{"compound": "hafnium(IV) oxide", "system": "(100)-oriented slab, about 10 Å thick", "method": "LAK", "VBM depth below vacuum [eV]": 7.59}
{"compound": "Mg2Ge3O8", "system": "(100)-oriented slab, about 10 Å thick (on the ordered crystal's own axes), with Zn for the outermost Mg", "method": "LDA", "VBM depth below vacuum [eV]": 7.24}
{"compound": "layered hexagonal aluminium nitride", "space_group": "No. 194", "system": "(10-10) slab, 14.3 Å film", "method": "r2SCAN", "VBM depth below vacuum [eV]": 4.74, "experimental value": "AlN (P63mc): ionisation energy = 9.5 eV (air-exposed epitaxial film, unchanged after sputter and anneal, synchrotron ARUPS)"}
{"compound": "trigonal magnesium aluminium hydride", "space_group": "No. 164", "system": "freestanding sheet, 3 layers", "method": "HSE06", "VBM depth below vacuum [eV]": 8.60}
{"compound": "trigonal ordered Mg0.25Zn0.75O", "space_group": "No. 156", "system": "(11-20) slab, 4.9 Å film", "method": "HSE06@PBE", "VBM depth below vacuum [eV]": 7.34}
{"compound": "SnSi2Ge3", "space_group": "Imm2", "system": "(010) surface, 6.1 Å film, hydrogen-capped", "method": "AM05", "VBM depth below vacuum [eV]": 4.14}
{"compound": "double perovskite Cs2AgInF6", "system": "(110) slab, 6.4 Å film", "method": "LDA", "VBM depth below vacuum [eV]": 6.57}
{"compound": "trigonal ordered Hg0.5Zn0.5Se0.5Te0.5", "space_group": "No. 156", "system": "(11-20) slab, 6.4 Å film", "method": "LDA", "VBM depth below vacuum [eV]": 5.49}
{"compound": "chalcopyrite ZnGeP2", "space_group": "I-42d", "system": "(110) surface, 3.9 Å film", "method": "LDA", "VBM depth below vacuum [eV]": 5.91}
{"compound": "hexagonal indium(II) sulfide", "space_group": "No. 194", "system": "freestanding sheet, 2 layers", "method": "HSE06@PBE", "VBM depth below vacuum [eV]": 6.57}
{"compound": "orthorhombic HInO2", "space_group": "No. 31", "system": "(100) slab, 6.7 Å film", "method": "PBE0@PBE", "VBM depth below vacuum [eV]": 8.39}
{"compound": "zinc monoselenide", "system": "(110) slab, 10.0 Å film", "method": "PBE", "VBM depth below vacuum [eV]": 5.70, "experimental value": "ionisation energy = 6.82 eV ((110) face, photothreshold)"}
{"compound": "monoclinic ordered Zr0.5Ti0.5Se0.5S2.5", "space_group": "No. 6", "system": "freestanding sheet, 1 layer", "method": "PBE+D3(BJ)", "remark": "doubtful", "VBM depth below vacuum [eV]": 5.71}
{"compound": "orthorhombic boron monoarsenide", "space_group": "No. 42", "system": "freestanding sheet, 4 layers", "method": "PBE", "VBM depth below vacuum [eV]": 4.64}
{"compound": "orthorhombic dipotassium trisulfide", "space_group": "No. 36", "system": "(100) slab, 7.1 Å film", "method": "revPBE", "VBM depth below vacuum [eV]": 4.46}
{"compound": "γ-indium(II) selenide", "space_group": "No. 160", "system": "freestanding sheet, 1 layer", "method": "r2SCAN+D3(BJ)", "VBM depth below vacuum [eV]": 6.24}